DFT results

RbNa2SbO4 (I-42m), (100) surface, 14.9 Å film by HSE12s → computed energy band gap 4.40 eV
YPd5Al2 (I4/mmm) by HSE06 → computed energy band gap 0.00 eV
Cs2CeCl6(111) surface (Fm-3m), 18.3 Å thick layer by HSE06 → computed energy band gap 3.51 eV
TaTiPtAl3 (P63mc) by HSE06 → computed energy band gap 0.00 eV
Y5Cu4Ga (P4/mmm), (110) surface, 9.7 Å film by HSE06 → computed energy band gap 0.00 eV
Pt7Ni2, (11-20) surface slab, parent-cubic {211} orientation, thickness of about 7 Å, with replacement of the outermost platinum by gold by HSEsol → computed energy band gap 0.00 eV
TiGa2F8(010) surface (C2/m), 3.4 Å thick layer by HSE06 → computed energy band gap 3.76 eV
W2MoGe2Si4(110) surface (I4mm), 6.9 Å thick layer by HSE06 → computed energy band gap 0.00 eV
MgCu2In2S5(010) surface (Cm), 3.9 Å thick layer by HSE06 → computed energy band gap 2.18 eV
TlHF2, (100) surface slab, thickness: approx. 9 Å, indexing: ordered cell by r2SCAN → computed energy band gap 4.05 eV
ThCr2Si2-type TbIr2Si2(100) surface, 8.1 Å thick layer by HSE06 → computed energy band gap 0.00 eV
FeCoPt2(010) surface (Cm), 6.7 Å thick layer by HSE06 → computed energy band gap 0.00 eV
SrRh2Sn2(100) surface (P4/nmm), 4.5 Å thick layer by optPBE-vdW → computed energy band gap 0.00 eV
LaYZn4Ga4 (Cmmm) by SOGGA11 → computed energy band gap 0.00 eV
W5Ag3(100) surface (Immm), 5.0 Å thick layer by PBEsol → computed energy band gap 0.00 eV
Pd8AuIn2 (C2/m), (001) surface, 6.0 Å film by HSE06 → computed energy band gap 0.00 eV
Cs2CuNbS4 (Fddd) by HSE06 → computed energy band gap 3.08 eV
chalcopyrite ZnSnN2(110) surface, 6.7 Å thick layer by r²SCAN+SOC → computed energy band gap 0.83 eV
SnGeSSe3 (P21/m), freestanding sheet, 2L by HSE12s (remark: doubtful: differences from other cells or methods may come from unequal k-meshes, smearings or other settings) → computed energy band gap 0.94 eV
Rh2B (Pnma) by HSE06 → computed energy band gap 0.00 eV
Fe4Co (Fmmm) by r2SCAN → computed energy band gap 0.00 eV
VCo2Sn3 (Cmmm) by rMS-RPBEl → computed energy band gap 0.00 eV
NiAuIn4(101) surface (P4/mmm), 11.0 Å thick layer by HSE12 → computed energy band gap 0.00 eV
Ag4CuAl3(110) surface (P2/m), 9.8 Å thick layer by HSEsol → computed energy band gap 0.00 eV